Calculated properties

Crystal & Space group & System & Theory & Result \\
\hline
C$_{6}$H$_{17}$BiN$_{2}$O$_{5}$ & No. 2 & - & PBEsol+D3(BJ) & calculated E$_{g}$ (direct) 1.306 eV \\
C$_{6}$H$_{14}$N$_{4}$O$_{4}$Te$_{2}$ & No. 2 & - & LDA & calculated E$_{g}$ (direct) 1.586 eV \\
ordered SnPbS$_{0.5}$Se$_{1.5}$ & No. 156 & at a pressure of 1.5 GPa & LDA & calculated E$_{g}$ (direct) 0.640 eV \\
CN$_{6}$O & No. 62 & +0.75% (001) biaxial strain & HSE06+D3(BJ) & calculated E$_{g}$ (direct) 4.903 eV \\
AlNbF8 & Amm2 & - & HSE06 & calculated E$_{g}$ (direct) 6.362 eV \\
MgS$_{2}$ & No. 166 & - & HSE06 & calculated E$_{g}$ (direct) 2.198 eV \\
ordered Sr$_{0.8}$Ca$_{0.2}$Te & No. 166 & - & B1WC & calculated E$_{g}$ (direct) 3.378 eV \\
HfSTe & No. 156 & - & HSE06+D3(BJ) & calculated E$_{g}$ (direct) 1.111 eV \\
ordered Ba$_{0.8}$Ca$_{0.2}$Te & No. 166 & +1.5% (0001) biaxial strain & vdW-DF & calculated E$_{g}$ (direct) 2.552 eV \\
LaInS$_{2}$ & No. 166 & at a pressure of 0.5 GPa & HSE06 & calculated E$_{g}$ (direct) 2.679 eV; m$_{h}$* (harmonic average over directions) 0.341 m_e \\
Na$_{2}$ZnSiSe$_{4}$ & No. 121 & - & DD-r2SCANH & calculated E$_{g}$ (direct) 3.072 eV; median optical excitation energy 7.470 eV \\
Mg$_{4}$ZnCdS$_{6}$ & No. 5 & - & HSE06 & calculated E$_{g}$ (direct) 2.360 eV; median optical excitation energy 7.259 eV \\
Ba$_{4}$Hf$_{3}$Se$_{10}$ & No. 139 & - & r2SCAN & calculated E$_{g}$ (direct) 1.009 eV \\
C$_{10}$H$_{8}$Br$_{2}$F$_{2}$N$_{2}$Pd & No. 2 & at a pressure of 0.5 GPa & HSE06 & calculated E$_{g}$ (direct) 3.692 eV \\
TiSn$_{4}$S$_{10}$ & No. 164 & - & LDA & calculated E$_{g}$ (direct) 0.537 eV \\
AgSnTlS$_{3}$ & No. 63 & -0.8% (001) biaxial strain & vdW-DF-cx & calculated E$_{g}$ (direct) 0.463 eV \\